First-principles data

r2SCAN+U run on Na2PuCl5 (Cmcm) finished: μ_Pu = 4.69 μB
r²SCAN run on YTiAu4 (P4/mmm, no. 123) finished: shear modulus = 40.0 GPa, tensile modulus = 109 GPa, ν = 0.36, crystal density = 13.6 g/cm^3, modulus of hydrostatic compression = 130 GPa, universal anisotropy factor AU = 2.8
r²SCAN run on Na3DyY2S6 (C2/m) finished: electric field gradient (EFG) Vzz at yttrium nuclei = 1.49 ×10²¹ V/m², ηQ(Y) = 0.01
r2SCAN+U run on AgZnFeF6 (P-31c, no. 163) finished: mean atoms-in-molecules (AIM) basin volume for Ag = 20.1 Å^3, mean atoms-in-molecules (AIM) basin volume for Zn = 8.7 Å^3, mean atoms-in-molecules (AIM) basin volume for Fe = 7.3 Å^3, mean atoms-in-molecules (AIM) basin volume for F = 14.5 Å^3